DFT-r2SCAN predicts that Sr2Fe2Ge2N in C2/m has a shear modulus G of 38.9 GPa, a modulus of elasticity of 94.9 GPa, a Poisson's coefficient ν of 0.22, a density ρ of 5.41 g cm⁻³, a bulk modulus of elasticity of 52.7 GPa and a universal anisotropy of 1.6.

DFT-r2SCAN gives BaCaAg2Au2 in P-3m1 a shear modulus G of 18.9 GPa, a modulus of elasticity of 50.6 GPa, a Poisson's coefficient ν of 0.34, a density ρ of 8.46 g cm⁻³, a bulk modulus of elasticity of 49.5 GPa and a universal anisotropy of 0.42.

DFT-r2SCAN predicts that LaPtGaAl2 in I4mm has a shear modulus G of 50.5 GPa, a modulus of elasticity of 130 GPa, a Poisson's coefficient ν of 0.28, a density ρ of 7.57 g cm⁻³, a bulk modulus of elasticity of 99.2 GPa and a universal anisotropy of 0.10.

DFT-r2SCAN gives Hf4InAlC2 in P-3m1 a shear modulus G of 107 GPa, a modulus of elasticity of 257 GPa, a Poisson's coefficient ν of 0.20, a density ρ of 10.7 g cm⁻³, a bulk modulus of elasticity of 141 GPa and a universal anisotropy of 0.03.